Computed values

Calculations on sodium bismuth oxide (Na5BiO5) (#12) with DFT-HSE06 yield a computed E_g (direct) of 2.64 eV. With HSEsol, we obtain for cubic antiperovskite Sr3SnO a computed E_g (direct) of 0.08 eV, a computed E_g (with SOC) of 0.00 eV, a density ρ of 5.01 g/cm3 and an E_compound − E_competing phases of -62 meV per atom. Experimentally, it has a density of 4.78 g/cm³ (perovskite type). With r2SCANh, we obtain for strontium zirconium nitride (SrZrN2) (#166) a computed E_g (direct) of 1.72 eV, a computed E_g (with SOC) of 1.16 eV, a density ρ of 5.92 g/cm3 and an E_compound − E_competing phases of -88 meV per atom. With HSE06+D3, we obtain for magnesium gallium telluride (Mg2Ga2Te5) (#164) a computed E_g (direct) of 0.97 eV, a computed E_g (with SOC) of 0.59 eV, a density ρ of 5.42 g/cm3 and an E_compound − E_competing phases of 20 meV per atom. With r2SCANh, we obtain for Zn8GaO5(BO3)2(OH)3 (#5) a computed E_g (direct) of 3.73 eV, a computed E_g (with SOC) of 3.73 eV, a density ρ of 4.10 g/cm3 and an E_compound − E_competing phases of 89 meV per atom. Calculations on actinium niobium oxide (AcNbO4) (#88) with DFT-HSE06 yield a computed E_g (direct) of 6.08 eV and a computed E_g (with SOC) of 5.99 eV. With HSE06+D3, we obtain for CdGa2SiAs4 (#121) a computed E_g (direct) of 1.42 eV, a computed E_g (with SOC) of 1.34 eV, a density ρ of 5.34 g/cm3 and an E_compound − E_competing phases of 12 meV per atom. Calculations on Na5ICl4 (R-3m) with DFT-HSE06 yield a computed E_g (direct) of 3.90 eV.